DFT results

Task: estimate the WC result for Pb3ZrHf2O9 (space group Pmm2).
Answer: E_form -2.67 eV per atom

Q: What does SevenNet-l3i5 (machine-learned potential) give for Cr2CoTl (space group Fm-3m)?
A: The E_form is 0.57 eV per atom.

Task: estimate the PBE result for PbSi2Ge3 (space group I-4m2).
Answer: E_form 0.17 eV per atom

Q: What does PBEsol give for TaTiN2 (space group Imm2)?
A: The E_form is -1.51 eV per atom.